The (100) facet of orthorhombic InSr2As2 (Cmc21, No. 36) (4.3 Å thick layer) was studied in DFT-r2SCAN, where its work function Φ equals 3.47 eV. Within GAM, the (0001) facet of trigonal ThFr2I6 (P-3m1, No. 164) (13.7 Å thick layer) is found to have an IP of 5.73 eV. MoMnAs (F-43m) was studied in DFT-HSE06 (remark: doubtful: the gap is so narrow that the bands may be crossed or inverted), where its calculated lowest direct band-gap energy E_dir equals 0.734 eV. Within r²SCAN+SOC, the (100) surface of YAuCuSi2 (I-4m2) (10.1 Å film) (remark: doubtful: it includes the strain energy of another functional's geometry) is found to have a γ_surf of 1.51 J/m². Within BLYP, a neutral gallium-on-vanadium antisite defect in tetragonal GaRh2V (I4/mmm, No. 139) (32-atom simulation cell, with respect to the elemental phases) (remark: doubtful: it includes the strain energy of another functional's geometry) is found to have a defect formation enthalpy ΔHf of 0.39 eV. Within DFT-PBEsol, a (001) surface slab of VP4 (approx. thickness 8 Å, Sb instead of the outermost P) is found to have a work function Φ of 4.71 eV. orthorhombic Zn2CdSeTe2 (C222, No. 21) was studied in DFT-PBEsol, where its electronic DOS in a window of about ±0.4 eV centered on the Fermi energy equals 0.043 states/eV per atom. A scandium atom occupying an yttrium lattice site in cubic Zn4RhY (F-43m, No. 216) (site fraction 1/4) was studied in DFT-r2SCAN, where its ΔE_sub equals -0.05 eV. The (001) facet of monoclinic GaMgAs (C2, No. 5) (15.0 Å thick layer) was studied in HSE12, where its calculated energy band gap equals 0.00 eV. Within DFT-PBEsol, the (110) surface of SrAsH (P21/m) (15.8 Å film) is found to have a calculated lowest direct band-gap energy E_dir of 0.537 eV. A neutral magnesium-on-scandium antisite defect (8-fold site) in tetragonal Sc3Mg5 (I4/mmm, No. 139) (32-atom simulation cell) was studied in DFT-r2SCAN, where its mean outward NN displacement Δr around the defect equals -0.044 angstrom and its maximum displacement of a host atom from its unrelaxed position equals 0.044 angstrom. tetragonal Cu3Ag4 (I4mm, No. 107) was studied in DFT-HSE06 (remark: doubtful: it includes the strain energy of another functional's geometry), where its heat of formation equals 0.06 eV/atom.